compound  symmetry  theory  result
Cs2MnVBr6  Fm-3m  r2SCAN+U+rVV10  shortest V–Br bond length 2.66 Å; shortest Mn–Br bond length 2.68 Å; shortest Cs–Br bond length 3.78 Å
Na5CuO2Te  P4/mmm  r²SCAN  shortest Cu–O bond length 1.78 Å; shortest Na–O bond length 2.36 Å; shortest Na–Te bond length 3.18 Å
InTcI6  C2/m  r2SCAN+rVV10  shortest Tc–I bond length 2.75 Å; shortest In–I bond length 2.93 Å
C10H12N8O4  C2/c  r2SCAN+rVV10  shortest H–N bond length 1.01 Å; shortest C–N bond length 1.16 Å; shortest C–O bond length 1.24 Å; C–C nearest-neighbor distance 1.41 Å
Sr2MgSn2  C2/m  r²SCAN  shortest Mg–Sn bond length 2.95 Å; shortest Sr–Sn bond length 3.44 Å
Ti4Ta2C3As3  C2/c  r²SCAN  shortest Ta–C bond length 2.18 Å; shortest Ti–C bond length 2.18 Å; shortest Ti–As bond length 2.59 Å
Sc3Pd2CuIn3  P-62m  r²SCAN  shortest Cu–In bond length 2.65 Å; shortest Pd–In bond length 2.82 Å; shortest Sc–Pd bond length 2.88 Å
TiW3B4  Pmm2  r²SCAN  B–B nearest-neighbor distance 1.84 Å; shortest Ti–B bond length 2.32 Å; shortest W–B bond length 2.32 Å
PdAuSn6  C2/m  r²SCAN  shortest Pd–Sn bond length 2.66 Å; shortest Au–Sn bond length 2.74 Å
Ca3Rh4Sn13  Pm-3n  r²SCAN  shortest Rh–Sn bond length 2.67 Å; Sn–Sn nearest-neighbor distance 3.00 Å; shortest Ca–Sn bond length 3.42 Å
LaInBi3  P21/m  r2SCAN+rVV10  shortest In–Bi bond length 3.08 Å; Bi–Bi nearest-neighbor distance 3.15 Å; shortest La–Bi bond length 3.38 Å
LaRh3BAs  Cmcm  r²SCAN  shortest Rh–B bond length 2.05 Å; shortest Rh–As bond length 2.38 Å; shortest La–Rh bond length 2.94 Å
C14H14I2N2O2Pt  P21/c  r2SCAN+rVV10  shortest H–C bond length 1.08 Å; shortest C–O bond length 1.22 Å; shortest N–C bond length 1.34 Å; C–C nearest-neighbor distance 1.38 Å; shortest N–Pt bond length 2.02 Å; shortest Pt–I bond length 2.62 Å
Y2Rh4Ga3  Cmce  r²SCAN  shortest Rh–Ga bond length 2.48 Å; shortest Y–Rh bond length 2.90 Å
Bi14O20(SeO4)  P1  r²SCAN  shortest Se–O bond length 1.65 Å; shortest Bi–O bond length 2.09 Å
MnCu3Zn4  Pmma  r²SCAN  shortest Cu–Zn bond length 2.52 Å; shortest Mn–Zn bond length 2.61 Å
NaAcMo2O8  I-4  r²SCAN  shortest Mo–O bond length 1.77 Å; shortest Ac–O bond length 2.57 Å; shortest Na–O bond length 2.57 Å
La4TaN5  I4  r²SCAN  shortest Ta–N bond length 1.90 Å; shortest La–N bond length 2.47 Å
C12H26Br2CaN6O8  P-1  r2SCAN+rVV10  shortest O–H bond length 0.98 Å; shortest N–H bond length 1.02 Å; shortest C–H bond length 1.07 Å; shortest C–O bond length 1.25 Å; shortest C–N bond length 1.32 Å; C–C nearest-neighbor distance 1.37 Å
Ba2CdGa7  P-4m2  r²SCAN  Ga–Ga nearest-neighbor distance 2.61 Å; shortest Cd–Ga bond length 2.73 Å; shortest Ba–Ga bond length 3.49 Å
ZnTeO4  Pbcn  r²SCAN  shortest Te–O bond length 1.87 Å; shortest Zn–O bond length 2.03 Å
CaY2SnC  P4/mmm  r²SCAN  shortest Y–C bond length 2.45 Å; shortest Ca–C bond length 2.47 Å; shortest Ca–Sn bond length 3.47 Å
ordered Sr0.5Ca0.5Zn5  Pmmm  r²SCAN  Zn–Zn nearest-neighbor distance 2.58 Å; shortest Ca–Zn bond length 3.06 Å; shortest Sr–Zn bond length 3.15 Å
YMg2Ir  Pnma  r²SCAN  shortest Mg–Ir bond length 2.74 Å; shortest Y–Ir bond length 2.85 Å
Pb(N3)Cl  P21/m  r²SCAN  N–N nearest-neighbor distance 1.16 Å; shortest Pb–N bond length 2.75 Å; shortest Pb–Cl bond length 2.94 Å
Cs2CoF4  I4/mmm  r2SCAN+U  shortest Co–F bond length 2.00 Å; shortest Cs–F bond length 3.01 Å
YBiO2I2  P4mm  r2SCAN+rVV10  shortest Y–O bond length 2.25 Å; shortest Bi–O bond length 2.33 Å; shortest Y–I bond length 3.36 Å; shortest Bi–I bond length 3.37 Å
K2TeSe  Pnma  r2SCAN+rVV10  shortest Te–Se bond length 2.88 Å; shortest K–Se bond length 3.25 Å
SrCa2LaIr  P4/mmm  r²SCAN  shortest La–Ir bond length 2.76 Å; shortest Ca–Ir bond length 2.90 Å; shortest Sr–Ca bond length 4.00 Å
C16H14O2  P21212  r2SCAN+rVV10  shortest C–H bond length 1.08 Å; shortest C–O bond length 1.22 Å; C–C nearest-neighbor distance 1.38 Å
LaFeRu  Imma  r²SCAN  Fe–Fe nearest-neighbor distance 2.58 Å; shortest Fe–Ru bond length 2.69 Å; shortest La–Ru bond length 3.10 Å
Lu2PuO6  Immm  r2SCAN+U  shortest Pu–O bond length 2.14 Å; shortest Lu–O bond length 2.25 Å